DFT results

crystal	space group	system	theory	result
Pb$_{2}$Mg$_{5}$S$_{4}$Se$_{3}$	R3m, rhombohedral	constrained to the Hg$_{2}$Mg$_{5}$S$_{4}$Se$_{3}$ lattice	MS1	directionally averaged hole effective mass (harmonic mean) 1.545 mₑ
BaLa$_{2}$O$_{4}$	Cmcm, orthorhombic	-	DFT (r2SCAN)	calculated band gap 3.07 eV